Computed values

Within learned potential, on a structure that it relaxed and DFT didn't, the (100) surface of Tl2NbV5O16 (P21/m) is found to have an adsorption energy of H2O by a learned potential, on a structure that it relaxed and DFT didn't of -0.63 eV.